Simulation summary

PBEsol gives ordered Ga0.75Al0.25P (No. 38) (at 3 GPa) a longest distance from P to its first shell of neighbours of 2.336 Å and a change in volume of -3.217 %.
PBE gives Al2I2P2Zn (No. 5) (-2% biaxial strain in the (001) plane) a longest distance from P to its first shell of neighbours of 2.306 Å and a strain normal to the (001) plane of 1.749 %.